First-principles data

PBEsol gives Sb diffusion along the coincidence interface of Rh(111) with Al-terminated α-Al2O3(0001) (matched at 3:1 surface cells, rotated by 30°, Al2O3 strained by -2.2% and -2.2%) (remark: the same calculation in r2SCAN missed its lab check; an idealized interface; the cell's two interfaces act on each other across the thin layer) a migration barrier of the pair of substitutional Sb and a vacancy on Rh sites (along [-101]) of 2.11 eV and a migration barrier of the pair of substitutional Sb and a vacancy on Rh sites (along [1-21]) of 2.11 eV.